DFT results

Mn2NiSb6 (space group P-31m, No. 162) by DFT-r2SCAN -> states at the Fermi level 0.43 per eV per atom
YScCu2 (space group Amm2, No. 38) by DFT-r2SCAN -> states at the Fermi level 0.87 per eV per atom
La3MgNi8 (space group R3m, No. 160) by DFT-r2SCAN -> states at the Fermi level 0.51 per eV per atom
W2Fe5AlB2 (space group P4/mbm, No. 127) by DFT-r2SCAN -> states at the Fermi level 0.34 per eV per atom
La2V3Si4 (space group P2_1/c, No. 14) by DFT-r2SCAN -> states at the Fermi level 0.41 per eV per atom
Ba2AgAu4Si3 (space group P-4m2) by DFT-r2SCAN -> states at the Fermi level 0.38 per eV per atom
LaRhZn (space group P-62m, No. 189) by DFT-r2SCAN -> states at the Fermi level 0.45 per eV per atom
Y3Ag2Ga (space group P4/mmm, No. 123) by DFT-r2SCAN -> states at the Fermi level 0.55 per eV per atom
Zr2TiNi2Pd2As4 (space group Pm) by DFT-r2SCAN -> states at the Fermi level 0.20 per eV per atom
YScNi2 (space group Fm-3m) by DFT-r2SCAN -> states at the Fermi level 0.66 per eV per atom
CaPd4Ga8 (space group I4/mmm, No. 139) by DFT-r2SCAN -> states at the Fermi level 0.31 per eV per atom
CaHgSi (space group Cmcm) by DFT-r2SCAN -> states at the Fermi level 0.32 per eV per atom
HfPd5In4 (space group P4/mmm, No. 123) by DFT-r2SCAN -> states at the Fermi level 0.36 per eV per atom
hexagonal graphite (carbon) by r2SCAN+rVV10 -> states at the Fermi level 0.004 per eV per atom
Sc2Pt9Sb (space group P4/mmm, No. 123) by DFT-r2SCAN -> states at the Fermi level 0.50 per eV per atom
Hf2Cu2In (space group P4/mbm, No. 127) by DFT-r2SCAN -> states at the Fermi level 0.52 per eV per atom
Ta6W (space group C2/m) by DFT-r2SCAN -> states at the Fermi level 1.04 per eV per atom
CaIr2GaAs (space group P4/nmm, No. 129) by DFT-r2SCAN -> states at the Fermi level 0.36 per eV per atom
Cr4Rh5Ir4 (space group I4/m) by DFT-r2SCAN -> states at the Fermi level 0.86 per eV per atom
ScFeCoP2 (space group I-4m2, No. 119) by DFT-r2SCAN -> states at the Fermi level 0.45 per eV per atom
Ca2Zn2Bi3 (space group C2/m, No. 12) by r2SCAN+rVV10 -> states at the Fermi level 0.019 per eV per atom
Ba2Cu2In (space group C2/c, No. 15) by DFT-r2SCAN -> states at the Fermi level 0.65 per eV per atom
LaPd2GaGe (space group P4/nmm, No. 129) by DFT-r2SCAN -> states at the Fermi level 0.67 per eV per atom
Nb3P (space group I-4, No. 82) by DFT-r2SCAN -> states at the Fermi level 0.65 per eV per atom
LaAg4ZnAl2 (space group R-3m, No. 166) by DFT-r2SCAN -> states at the Fermi level 0.42 per eV per atom
MgFe6Ge6 (space group P6/mmm) by DFT-r2SCAN -> states at the Fermi level 0.25 per eV per atom
HfPd5Sn (space group P4/mmm) by DFT-r2SCAN -> states at the Fermi level 0.20 per eV per atom
PuIr2Si2 (space group P4/nmm, No. 129) by DFT-r2SCAN -> states at the Fermi level 0.78 per eV per atom
CaUPd6 (space group P4/mmm, No. 123) by DFT-r2SCAN -> states at the Fermi level 0.32 per eV per atom
Rh5Zn4Si (space group P4/mmm, No. 123) by DFT-r2SCAN -> states at the Fermi level 0.31 per eV per atom
Ni3AsP (space group P2_1/c, No. 14) by DFT-r2SCAN -> states at the Fermi level 0.38 per eV per atom
VZnAl2 (space group P4/mmm, No. 123) by DFT-r2SCAN -> states at the Fermi level 0.34 per eV per atom